crystal & symmetry & theory & cell volume per atom [Å³ per atom] \\
\hline
Pd$_{3}$FePt$_{4}$ & P4/mmm & GGA-PBEsol & 14 \\
Pb$_{6}$CdSnS$_{8}$ & P2/m & GGA-PBEsol & 25 \\